* CaPt2ZnGe (calcium platinum zinc germanide) (P4/nmm, tetragonal): AM05 average DOS within approximately ±0.2 eV of the Fermi level 0.488 states/eV per atom
* LaPtPO (P4/nmm): MACE-MPA-0 (machine-learned potential) (remark: doubtful: it relaxed to a cell whose proportions differ from the given one's by over 8%) volume per atom 18 Å³/atom